{"formula": "Nb6ON5", "sg": "I4/mmm", "xc": "SOGGA", "remark": "doubtful: the cell and its end members may not have kept one structure", "mixing enthalpy with respect to Pm3̄m NbO and Pm3̄m NbN [meV/atom]": -58.16}